First-principles data

r2SCAN+D3(BJ) gives the point defect Ge<sub>Si</sub> in Ag<sub>2</sub>ZnSiTe<sub>4</sub> (No. 121) (1-in-5 replacement) (remark: doubtful: it includes the strain energy of another functional's geometry) a substitution energy of 0.10 eV.
PBEsol gives the point defect Cs<sub>K</sub> in KAs<sub>2</sub> (No. 12) (1-in-12 replacement) a substitution energy of -0.01 eV.
rev-vdW-DF2 predicts that the point defect C<sub>Se</sub> (site 1 of 3) in HfSe<sub>3</sub> (No. 11) (1-in-24 replacement) (remark: doubtful: it includes the strain energy of another functional's geometry) has a substitution energy of 3.68 eV.
r2SCAN predicts that the point defect Na<sub>Sn</sub> in cubic SnO<sub>2</sub> (No. 205) (1-in-8 replacement) has a substitution energy of 7.06 eV.
TM predicts that Ag substituting for Cu (next to 4 Cu, 4 Mg and 4 Pd) in Mg2Pd3Cu3 (Pmmm) (1 in 12) (remark: doubtful: it includes the strain energy of another functional's geometry) has a substitution energy of -0.08 eV.
HSE06 gives the point defect Zr<sub>V</sub> (next to 4 Al, 1 Mn and 9 V) in V<sub>4</sub>MnAl (No. 123) (1-in-16 replacement) a substitution energy of 0.37 eV.
r2SCAN predicts that the point defect Si<sub>Nb</sub> in NbO (No. 221) (1-in-12 replacement) (remark: doubtful) has a substitution energy of 2.81 eV.
SevenNet-0 (machine-learned potential) gives the point defect Cr<sub>Ga</sub> (site 2 of 2) in beta-Ga<sub>2</sub>Se<sub>3</sub> (1-in-12 replacement) a substitution energy of 0.90 eV.